{"compound": "Au₂CuSn₄", "space_group": "C2/m", "method": "OFR2", "density of states within about 0.2 eV of the Fermi energy [states/eV per atom]": 0.340}